DFT-PBEsol gives an isolated sheet of Ge₂SbScSe₅ (-2% biaxial strain in its plane) a strain energy per atom of 6.990 meV per atom and an average in-plane stress σ2D (+ tensile, − compressive) of -3.748 N/m.

SevenNet-l3i5 (machine-learned potential) gives MnFe₃ [P4/mmm] (+2% biaxial strain in the (110) plane, other dimensions held) (remark: doubtful: it relaxed to a cell whose proportions differ from the given one's by over 8%) a strain energy per atom of 9.450 meV per atom and an average in-plane stress (tensile positive) of 6.567 GPa.

PET-OMAD-S (machine-learned potential) predicts that LaAl₂B [P6₂22] (-2% uniaxial strain along [11-20]) has a strain energy per atom of 2.841 meV per atom and an axial stress under uniaxial loading (tensile positive) of -2.489 GPa.

PET-OMAD-S (machine-learned potential) predicts that ordered Mg₀.₂₅Zn₀.₇₅O [I4̄2m] (+1.5% biaxial strain in the (001) plane, other dimensions held) has a strain energy per atom of 4.614 meV per atom and an average in-plane stress (tensile positive) of 4.036 GPa.

GFN1-xTB (tight binding) predicts that ordered Ga₀.₇₅Al₀.₂₅N [P4̄3m] (-1% uniaxial strain along [111]) has a strain energy per atom of 0.669 meV per atom and an axial stress under uniaxial loading (tensile positive) of -1.686 GPa.

DFT-PBE predicts that cinnabar-type CdTe (-1.5% biaxial strain in the (10-10) plane) has a strain energy per atom of 3.220 meV per atom and an average in-plane stress (tensile positive) of -1.022 GPa.

RPBE gives MgZn3S4 [Pm] (-2.4% uniaxial strain along [010]) a strain energy per atom of 2.901 meV per atom and an axial stress under uniaxial loading (tensile positive) of -1.736 GPa.

SevenNet-l3i5+D3(BJ) (machine-learned potential) gives Ta3VN4O4 [Cm] (+3% uniaxial strain along [010]) a strain energy per atom of 9.123 meV per atom and an axial stress under uniaxial loading (tensile positive) of 7.399 GPa.

PET-OMAD-S+D3(BJ) (machine-learned potential) predicts that Cd₃AlGaSnO₈ [Cm] (+1% biaxial strain in the (010) plane) has a strain energy per atom of 1.795 meV per atom and an average in-plane stress (tensile positive) of 2.362 GPa.

MACE-MPA-0+D3(BJ) (machine-learned potential) gives ordered Sb₂S₁.₅Se₁.₅ [Pmc2₁] (+3.6% uniaxial strain along [001], other dimensions held) a strain energy per atom of 3.322 meV per atom and an axial stress under uniaxial loading (tensile positive) of 1.061 GPa.

SevenNet-l3i5 (machine-learned potential) predicts that MgZn₂O₃ [P3m1] (+0.75% biaxial strain in the (0001) plane) has a strain energy per atom of 0.846 meV per atom and an average in-plane stress (tensile positive) of 1.451 GPa.

SevenNet-l3i5+D3(BJ) (machine-learned potential) gives Ga8Te3Se3S2 [Pm] (+4.5% shear strain between [100] and [010]) a strain energy per atom of 2.999 meV per atom and a shearing stress (τ) of 0.825 GPa.

vdW-DF-cx gives hexagonal Na₃Sb [P6₃/mmc] (+3% uniaxial strain along [1-100]) a strain energy per atom of 2.629 meV per atom and an axial stress under uniaxial loading (tensile positive) of 0.942 GPa.

rigid-ion Morse (force field) predicts that CaFe2O4 [Cmcm] (+2% uniaxial strain along [001]) has a strain energy per atom of 2.925 meV per atom and an axial stress under uniaxial loading (tensile positive) of 4.484 GPa.

PET-OMat-S (machine-learned potential) gives ordered Zr₀.₅Ti₀.₅N [R3̄m] (+2% biaxial strain in the (0001) plane) a strain energy per atom of 10.94 meV per atom and an average in-plane stress (tensile positive) of 8.011 GPa.

PET-OMat-S (machine-learned potential) gives ordered Ga₀.₅Al₀.₅N [P3m1] (+1% biaxial strain in the (0001) plane) a strain energy per atom of 2.888 meV per atom and an average in-plane stress (tensile positive) of 4.073 GPa.